vdW-DF3-opt2 predicts that ZrPt5As in P4/mmm has a density of states within about 0.4 eV of the Fermi level of 0.425 states/eV per atom.
N12 gives a neutral Pb vacancy in CaRuPb2O6 in P21/c (40-atom cell) a density of states within about 0.4 eV of the Fermi level of 0.371 states/eV per atom, a spin polarisation near the Fermi level of 26.37 %, a net spin moment of the cell of 5.624 μB and a largest spin moment on one atom of 1.065 μB.